DFT results

Task: estimate the PBEsol on HSE06 geometries result for an O vacancy (charge +2; 1.7 Å into the amorphous SiO2 from the interface at the N face (000-1) of GaN; nearest its centre are O at 0.8 Å, Si at 1.5 Å and Ga at 1.8 Å) in a stack of polar-oriented GaN with SiO$_2$ overlayers (remark: atoms' shifts narrowly missed their lab check; one small model of the interface; atoms move off their sites).
Answer: defect-induced initial-state ΔE$_B$(Si 2p) for one atom at a distance of 3.5 Å from the defect center 1.18 eV, defect-induced initial-state ΔE$_B$(N 1s) for one atom at a distance of 3.5 Å from the defect center 1.22 eV, defect-induced initial-state ΔE$_B$(Si 2p) for one atom at a distance of 3.6 Å from the defect center 1.60 eV, defect-induced initial-state ΔE$_B$(O 1s) for one atom at a distance of 3.7 Å from the defect center 1.31 eV and defect-induced initial-state ΔE$_B$(Si 2p) for one atom at a distance of 3.7 Å from the defect center 1.11 eV

Task: estimate the PBEsol on HSE06 geometries result for a Si dangling bond (backed by three O) (charge 0; spin moment 1 μB; 6.1 Å into the amorphous SiO2 from the interface; nearest its centre are Si at 0.0 Å, O at 1.6 Å and O at 1.6 Å) in a stack of nitrided SiO2 on Si0.75Ge0.25(110) strained to Si (remark: atoms' shifts narrowly missed their lab check; one small model of the interface).
Answer: defect-induced initial-state ΔE$_B$(Si 2p) for one atom at a distance of 0.0 Å from the defect center 0.26 eV, defect-induced ΔE$_B$(O 1s) (initial state, averaged over 3 atoms 1.6 Å from the defect center) 0.11 eV, defect-induced initial-state ΔE$_B$(Si 2p) for one atom at a distance of 3.0 Å from the defect center 0.03 eV, defect-induced ΔE$_B$(Si 2p) (initial state, averaged over 2 atoms 3.1 Å from the defect center) 0.02 eV, defect-induced initial-state ΔE$_B$(O 1s) for one atom at a distance of 3.2 Å from the defect center 0.02 eV and defect-induced ΔE$_B$(O 1s) (initial state, averaged over 2 atoms 3.5 Å from the defect center) 0.01 eV

Task: estimate the PBEsol on HSE06 geometries result for a Si vacancy with added H (charge +1; 3.1 Å into the Si from the interface; nearest its centre are H at 0.6 Å, Si at 1.9 Å and Si at 2.1 Å) in a stack of atomistic model 3 of SiO$_2$ on the (001) surface of silicon (remark: atoms' shifts narrowly missed their lab check; one small model of the interface; atoms move off their sites).
Answer: defect-induced initial-state ΔE$_B$(Si 2p) for one atom at a distance of 3.5 Å from the defect center 0.10 eV, defect-induced ΔE$_B$(Si 2p) (initial state, one atom 3.6 Å from the defect center, 3rd highest of 3 distinct values there) 0.00 eV, defect-induced ΔE$_B$(Si 2p) (initial state, one atom 3.6 Å from the defect center, 2nd highest of 3 distinct values there) 0.24 eV, initial-state ΔBE(Si 2p) due to the defect (single atom, highest ΔBE of 3 site types 3.6 Å from defect center) 0.33 eV, defect-induced initial-state ΔE$_B$(Si 2p) for one atom at a distance of 3.8 Å from the defect center 0.14 eV and defect-induced initial-state ΔE$_B$(Si 2p) for one atom at a distance of 3.9 Å from the defect center 0.36 eV

Q: What does PBEsol on HSE06 geometries give for a Si dangling bond (backed by one Ge, one O and one Si) with added Br (charge 0; 0.2 Å into the Si0.75Ge0.25 from the Si0.75Ge0.25/SiO2 interface at the channel's upper face; nearest its centre are Si at 1.1 Å, Br at 1.1 Å and O at 2.4 Å) in a stack of HfO2/SiO2 on Si0.75Ge0.25(001) strained to Si (remark: atoms' shifts narrowly missed their lab check; one small model of the interface; the alloy is an ordered stand-in)?
A: The defect-induced initial-state ΔE$_B$(Si 2p) for one atom at a distance of 1.1 Å from the defect center is 0.70 eV, the defect-induced initial-state ΔE$_B$(O 1s) for one atom at a distance of 2.4 Å from the defect center is 0.21 eV, the defect-induced initial-state ΔE$_B$(Ge 2p) for one atom at a distance of 2.7 Å from the defect center is 0.02 eV, the defect-induced initial-state ΔE$_B$(Si 2p) for one atom at a distance of 2.8 Å from the defect center is 0.06 eV, the defect-induced initial-state ΔE$_B$(O 1s) for one atom at a distance of 3.0 Å from the defect center is -0.04 eV and the defect-induced initial-state ΔE$_B$(O 1s) for one atom at a distance of 3.2 Å from the defect center is -0.07 eV.

Task: estimate the PBEsol on HSE06 geometries result for an O vacancy with added 2 F (charge 0; 0.1 Å into the amorphous SiO2 from the interface; nearest its centre are F at 1.1 Å, F at 1.4 Å and Si at 2.0 Å) in a stack of layer of (001)-oriented m-HfO$_2$ with an amorphous SiO$_2$ underlayer (remark: atoms' shifts narrowly missed their lab check; one small model of the interface; atoms move off their sites).
Answer: defect-induced initial-state ΔE$_B$(Si 2p) for one atom at a distance of 3.5 Å from the defect center -0.13 eV, defect-induced initial-state ΔE$_B$(O 1s) for one atom at a distance of 3.6 Å from the defect center 0.15 eV, defect-induced initial-state ΔE$_B$(Hf 4f) for one atom at a distance of 3.8 Å from the defect center -0.35 eV, defect-induced initial-state O 1s binding-energy shift for one atom 3.9 Å from the defect center (lower-valued of 2 site types at that distance) -0.43 eV, defect-induced initial-state O 1s binding-energy shift for one atom 3.9 Å from the defect center (higher-valued of 2 site types at that distance) -0.05 eV and defect-induced initial-state ΔE$_B$(Si 2p) for one atom at a distance of 4.4 Å from the defect center -0.29 eV